Calculated properties

Task: estimate the DFT-LDA result for β-InI3 ((001) in-plane biaxial strain of -1.5%).
Answer: volume 38 Å³/atom

Q: What does DFT-LDA give for Sn2S3Se (Cm) (Cm site ordering, fraction of unlike pairs = 33%)?
A: The volume is 23 Å³/atom.